DFT results

## Bi$_2$HgO$_4$ (bismuth mercury oxide) in P2$_1$/c
r²SCAN+D4 results
formation energy: -1.01 eV per atom

## ZnUO4 in Imma
r2SCAN meta-GGA results
formation energy: -2.71 eV per atom

## La$_2$NiO$_6$Si in R$\bar{3}$
r2SCAN meta-GGA results
formation energy: -3.05 eV per atom

## silver in P$\bar{3}$m1
r²SCAN+rVV10 results
formation energy: 0.06 eV per atom